Calculated properties

crystal  symmetry  system  functional  remark  result
Hf<sub>3</sub>Zr<sub>3</sub>NbN<sub>7</sub>  Cm, no. 8  O substitutional on N (O<sub>N</sub>) (site 5 of 7), 1-in-21 replacement  MACE-MPA-0 (machine-learned potential)  -  substitution energy -1.14 eV
BaSrAg<sub>6</sub>In  P3m1, no. 156  -  DFT-HSE06  -  formation energy -0.21 eV per atom
LaIn<sub>2</sub>BiSe<sub>4</sub>  P2/m, no. 10  -  DFT-PBEsol  -  shear modulus (Hill average) 19.08 GPa; Young's modulus (Hill average) 49.17 GPa; Poisson's ratio (Hill average) 0.288; longitudinal speed of sound in a polycrystal 3.175 km/s; transverse speed of sound in a polycrystal 1.731 km/s; elastic Debye temperature 186.8 K
Bi<sub>4</sub>V<sub>2</sub>O<sub>11</sub>  P-1, no. 2  Mo substitutional on vanadium (Mo<sub>V</sub>), 1-in-4 replacement  HISS  doubtful  theoretical widest gap near the Fermi level 2.109 eV
Ti<sub>4</sub>SiN<sub>2</sub>  Cmcm, no. 63  neutral N self-interstitial (N<sub>i</sub>), simulation box of 42 atoms  DFT-r2SCAN  -  density of states within about 0.4 eV of the Fermi level 0.469 states/eV per atom
Mg<sub>6</sub>Ga<sub>2</sub>N  Fm-3m, no. 225  (111) slab, 19.8-Å-thick slab  r2SCAN+D3(BJ)+SOC  -  density of states within about 0.2 eV of the Fermi level 0.386 states/eV per atom
Sc<sub>5</sub>Co  C2/m, no. 12  (100) slab, 15.2-Å-thick slab  DFT-r2SCAN  -  surface energy 1.16 J/m²
Co<sub>3</sub>Ni<sub>8</sub>  C2/m, no. 12  (100) slab, 7.5-Å-thick slab  DFT-r2SCAN  -  magnetic moment 1.05 μB per atom
Cs<sub>2</sub>LaLuS<sub>4</sub>  P-3m1, no. 164  Hf substitutional on La (Hf<sub>La</sub>), 1-in-4 replacement  DFT (LDA)  doubtful: it includes the strain energy of another functional's geometry  substitution energy 1.31 eV
aluminium telluride (Al<sub>2</sub>Te<sub>3</sub>)  R-3, no. 148  -  SevenNet-l3i5 (machine-learned potential)  -  elastic constant C44 13.40 GPa; Poisson's ratio (Hill average) 0.309; longitudinal speed of sound in a polycrystal 3.237 km/s; transverse speed of sound in a polycrystal 1.703 km/s; elastic Debye temperature 188.2 K
Ni<sub>2</sub>SnAs  Pmmn, no. 59  (001) slab, 13.0-Å-thick slab  DFT-r2SCAN  -  theoretical band gap 0.00 eV
MgCd<sub>2</sub>Zn<sub>3</sub>Se<sub>6</sub>  P3m1, no. 156  -  DD-RSH-CAM  -  theoretical widest gap near the Fermi level 2.367 eV; theoretical gap between filled and empty levels 2.367 eV
Pb6STe4Se  Cm  -  DFT-PBEsol  -  volume 31.0 Å³ per atom
CuAsO<sub>4</sub>  C2/c, no. 15  N substitutional on O (N<sub>O</sub>) (site 2 of 2), 12.5% N substitution  TASK  -  net spin moment of the cell 0.998 μB; largest spin moment on one atom 0.793 μB
magnesium tin nitride (MgSnN<sub>2</sub>)  Pna2<sub>1</sub>, no. 33  -  DFT-r2SCAN  -  volume 13.9 Å³ per atom
MoCo5  P-62m  -  PBEsol+DMFT  -  largest lasting moment of a d shell in the paramagnet 0.435 μB; largest instantaneous moment of a d shell 1.777 μB